{"formula": "hafnium-doped, cation-deficient AlN, hexagonal BN-like polymorph with planarity enforced, 6.25% dopant and 2.08% compensating vacancies on cation sites", "case": "clamped to the wurtzite phase's (0001) plane at +3% biaxial strain, one quasi-random Al44Hf3N48 cell", "xc": "HSE06 on r2SCAN+rVV10 geometries", "remark": "this method missed its lab check", "theoretical band gap (counting any defect levels) [eV]": 4.05}
{"formula": "cell of 16 BaO formula units in the NaCl structure with 1 Ca substituting for Ba", "case": "stress-free, space group R3m", "xc": "HSE06 on r2SCAN+rVV10 geometries", "remark": "not checked against measurements", "theoretical band gap [eV]": 3.36}
{"formula": "sphalerite-type Al0.75Sc0.25N with Mg and Si occupying 8.33% and 8.33% of the cation sublattice, respectively", "case": "stress-free, one quasi-random Al28Sc12Si4Mg4N48 cell", "xc": "HSE06 on r2SCAN+rVV10 geometries", "remark": "this method missed its lab check", "theoretical band gap (counting any defect levels) [eV]": 3.50}
{"formula": "antiparallel bilayer in AbC BaC stacking made of CdI2-type ZnBr2 lying on HfSe2", "case": "sites lettered from the bottom, anions in capitals, strained to a common lattice", "xc": "DFT-LDA", "remark": "not checked against measurements", "theoretical band gap [eV]": 0.24}
{"formula": "Ho-doped antipolar orthorhombic Pbca HfO2 with 12.5% Ho on the cation sites and 3.12% charge-compensating O vacancies on the O sites", "case": "stress-free, one quasi-random Hf28Ho4O62 cell", "xc": "r2SCAN+rVV10", "remark": "not checked against measurements; 4f levels left out", "theoretical band gap (counting any defect levels) [eV]": 4.32}
{"formula": "perovskite BaZrO3 supercell of 8 formula units with 1 Ba replaced by La and another 1 by Na", "case": "lowest arrangement found, stress-free, space group P-4m2", "xc": "HSE06 on r2SCAN+rVV10 geometries", "remark": "not checked against measurements", "theoretical band gap [eV]": 4.97}
{"formula": "polar orthorhombic HfO2 (space group Pca2_1) with 12.5% of the cations replaced by Sc and 6.25% by W", "case": "stress-free, one quasi-random Hf26Sc4W2O64 cell, uniform polarization reversal with oxygen crossing the cation planes, through Pbcm", "xc": "HSE06 on r2SCAN+rVV10 geometries", "theoretical band gap (at the transition state) [eV]": 3.58}
{"formula": "polar orthorhombic HfO2 (space group Pca2_1) with 6.25% of the cations replaced by Y and 3.12% by Mo", "case": "stress-free, one quasi-random Hf29Y2MoO64 cell, lowest unconstrained path found for polarization reversal in 32 formula units", "xc": "HSE06 on r2SCAN+rVV10 geometries", "theoretical band gap (at the transition state) [eV]": 3.68}
{"formula": "polar o-Hf0.5Zr0.5O2 with 12.5% of the cations replaced by Ce", "case": "clamped to the polar phase's (111) plane at +2% biaxial strain, in its own lowest orientation, one quasi-random Hf14Zr14Ce4O64 cell", "xc": "HSE06 on r2SCAN+rVV10 geometries", "remark": "not checked against measurements", "theoretical band gap (counting any defect levels) [eV]": 3.74}
{"formula": "tetragonal P42/nmc phase of Hf0.5Zr0.5O2 with 3.12% of the O sublattice left vacant without charge compensation", "case": "clamped to the polar phase's (001) plane at -2% biaxial strain, in its own lowest orientation, one quasi-random Hf16Zr16O62 cell", "xc": "HSE06 on r2SCAN+rVV10 geometries", "remark": "not checked against measurements", "theoretical band gap (counting any defect levels) [eV]": 1.93}
{"formula": "a parallel bilayer of CdCl2 in AbC BcA stacking", "case": "sites lettered from the bottom, anions in capitals", "xc": "DFT-LDA", "remark": "not checked against measurements", "theoretical band gap [eV]": 3.71}
{"formula": "bilayer of GaSe-type In2SeTe (Se-In-In-Te from the bottom) in AbbA BaaB stacking", "case": "sites lettered from the bottom, anions in capitals", "xc": "HSE06 on r2SCAN+rVV10 geometries", "remark": "not checked against measurements", "theoretical band gap [eV]": 1.54}
{"formula": "sphalerite-type GaN with Ca and Nb occupying 25% and 12.5% of the cation sublattice, respectively", "case": "stress-free, one quasi-random Ga30Ca12Nb6N48 cell", "xc": "r2SCAN meta-GGA", "remark": "the same calculation in HSE06 missed its lab check", "theoretical band gap (counting any defect levels) [eV]": 1.39}
{"formula": "2L WSSe (SeWS–SWSe, AbA BcB stacking)", "case": "at +2% biaxial strain, sites lettered from the bottom, anions in capitals", "xc": "rev-vdW-DF2 with spin-orbit coupling", "remark": "not checked against measurements", "theoretical band gap [eV]": 0.70}
{"formula": "(Ca, Hf) co-substituted perovskite BaTiO3 (2 Ca on Ba sites and 2 Hf on Ti sites per 8 formula units)", "case": "one quasi-random cell, stress-free, space group Cm", "xc": "DFT-LDA", "remark": "not checked against measurements", "theoretical band gap [eV]": 2.30}
{"formula": "Y-W co-doped Pbcn HfO2 (6.25 cat.% Y, 3.12 cat.% W)", "case": "stress-free, one quasi-random Hf29Y2WO64 cell", "xc": "r2SCAN meta-GGA", "remark": "not checked against measurements", "theoretical band gap (counting any defect levels) [eV]": 3.45}
{"formula": "m-ZrO2 (space group P21/c) with substitutional La at 3.12% of cation sites and H at 1.56% of anion sites", "case": "stress-free, one quasi-random Zr31LaO63H cell", "xc": "HSE06 hybrid DFT", "remark": "not checked against measurements", "theoretical band gap (counting any defect levels) [eV]": 5.33}
{"formula": "m-phase HfO2 (P21/c), Mg dopant at 3.12% of cation sites, O vacancies at 1.56% (charge-compensating) and 1.56% (uncompensated) of O sites", "case": "stress-free, one quasi-random Hf31MgO62 cell", "xc": "HSE06 hybrid DFT", "remark": "not checked against measurements", "theoretical band gap (counting any defect levels) [eV]": 2.93}
{"formula": "perovskite SrHfO3:Ge (1 Ge_Hf per 8 f.u.)", "case": "stress-free, space group R-3", "xc": "HSE06 on r2SCAN+rVV10 geometries", "remark": "not checked against measurements; functionals give different space groups", "theoretical band gap [eV]": 5.84}
{"formula": "La-substituted BaZrO3 perovskite (2 La replacing Ba, 1 Ba vacancy, 8-f.u. cell)", "case": "lowest arrangement found, stress-free, space group Pm", "xc": "DD-PBE0 on r2SCAN+rVV10 geometries", "remark": "not checked against measurements", "theoretical band gap [eV]": 5.40}
{"formula": "sphalerite-type AlN with Sr and Sn occupying 25% and 25% of the cation sublattice, respectively", "case": "stress-free, one quasi-random Al24Sr12Sn12N48 cell", "xc": "HSE06 on r2SCAN+rVV10 geometries", "remark": "this method missed its lab check", "theoretical band gap (counting any defect levels) [eV]": 1.09}
{"formula": "antipolar orthorhombic (Pbca) Hf0.5Zr0.5O2 with Gd on 12.5% of the cation sites and compensating vacancies on 3.12% of the O sites", "case": "clamped to the polar phase's (001) plane at +2% biaxial strain, in its own lowest orientation, one quasi-random Hf14Zr14Gd4O62 cell", "xc": "HSE06 on r2SCAN+rVV10 geometries", "remark": "not checked against measurements; 4f levels left out", "theoretical band gap (counting any defect levels) [eV]": 5.32}
{"formula": "wurtzite ZnO with Ce on 2.08% of the cation sites and compensating vacancies on 2.08% of the cation sites", "case": "stress-free, one quasi-random Zn46CeO48 cell, uniform polarization reversal through the layered hexagonal structure", "xc": "HSE06 on r2SCAN+rVV10 geometries", "theoretical band gap (at the transition state) [eV]": 2.69}
{"formula": "layered hexagonal BeO doped with 4.17 cat% Mg, held flat", "case": "stress-free, one quasi-random Be46Mg2O48 cell", "xc": "HSE06 on r2SCAN+rVV10 geometries", "remark": "this method missed its lab check", "theoretical band gap (counting any defect levels) [eV]": 7.60}
{"formula": "tetragonal (P42/nmc) ZrO2 co-doped with 6.25 at.% Y and 6.25 at.% V (cation basis)", "case": "stress-free, one quasi-random Zr28Y2V2O64 cell", "xc": "r2SCAN meta-GGA", "remark": "not checked against measurements", "theoretical band gap (counting any defect levels) [eV]": 2.88}
{"formula": "Zn-Hf co-doped wurtzite AlN with 8.33% Zn and 8.33% Hf on the cation sites", "case": "(0001) film at +1% biaxial strain, one quasi-random Al40Zn4Hf4N48 cell, lowest unconstrained path found for polarization reversal in 48 formula units", "xc": "HSE06 on r2SCAN+rVV10 geometries", "theoretical band gap (at the transition state) [eV]": 3.65}
{"formula": "polar orthorhombic Hf0.5Zr0.5O2 (space group Pca2_1) with 6.25% of the cations replaced by Y and 6.25% by P", "case": "stress-free, one quasi-random Hf14Zr14Y2P2O64 cell, lowest unconstrained path found for polarization reversal in 32 formula units", "xc": "HSE06 on r2SCAN+rVV10 geometries", "theoretical band gap (at the transition state) [eV]": 5.42}
{"formula": "layered hexagonal phase of AlN containing calcium at 16.7% and titanium at 16.7% of the cation sites, constrained to stay flat", "case": "clamped to the wurtzite phase's (0001) plane at -3% biaxial strain, one quasi-random Al32Ca8Ti8N48 cell", "xc": "HSE06 on r2SCAN+rVV10 geometries", "remark": "this method missed its lab check", "theoretical band gap (counting any defect levels) [eV]": 1.96}
{"formula": "Na-B co-doped wurtzite ZnO with 25% Na and 25% B on the cation sites", "case": "stress-free, one quasi-random Zn24Na12B12O48 cell", "xc": "r2SCAN+rVV10", "remark": "the same calculation in HSE06 missed its lab check", "theoretical band gap (counting any defect levels) [eV]": 1.93}
{"formula": "Ca-Ti co-doped wurtzite GaN with 8.33% Ca and 8.33% Ti on the cation sites", "case": "(0001) film at 0% biaxial strain, one quasi-random Ga40Ca4Ti4N48 cell", "xc": "DFT (PBEsol)", "remark": "the same calculation in HSE06 missed its lab check", "theoretical band gap (counting any defect levels) [eV]": 1.72}
{"formula": "polar orthorhombic HfO2 (space group Pca2_1) with 3.12% of the cations replaced by Sr and 6.25% by Ta", "case": "stress-free, one quasi-random Hf29Ta2SrO64 cell, lowest unconstrained path found for polarization reversal in 32 formula units", "xc": "HSE06 on r2SCAN+rVV10 geometries", "theoretical band gap (at the transition state) [eV]": 5.34}
{"formula": "zinc blende Al0.75Sc0.25N with Mg on 2.08% of the cation sites and Hf on 2.08% of the cation sites", "case": "stress-free, one quasi-random Al34Sc12HfMgN48 cell", "xc": "HSE06 on r2SCAN+rVV10 geometries", "remark": "this method missed its lab check", "theoretical band gap (counting any defect levels) [eV]": 3.76}